Simulation summary

Ta(HCl)NCl on N-terminated ε-TaN(10-11); rev-vdW-DF2 (remark: some starts fell apart, so it may be short-lived); Ta–N bond length in the adsorbate 1.96 Å